Within HSE, ZrFeLi4O6 (C2) is found to have a computed minimum direct band gap of 1.89 eV.

Within HSE, Ba2InAlTe5 (Cmc21) is found to have a computed minimum direct band gap of 1.36 eV, a bandgap calculated with spin–orbit coupling (SOC) of 1.11 eV and a computed lowest direct energy gap with spin–orbit effects of 1.11 eV.

C3Se2Cl4 (P21/m) was studied in r2SCAN+rVV10, where its computed minimum direct band gap equals 1.97 eV.

Within HSE, Mn2Cs3O4 (P2_1/c) is found to have a computed minimum direct band gap of 2.70 eV.